Calculated properties

According to DFT-PBEsol, substitutional Ge on the Cu site in SnCu$_{3}$ (space group P6$_{3}$/mmc) (1 out of 18) (remark: doubtful) has a ΔE$_{sub}$ of 0.90 eV.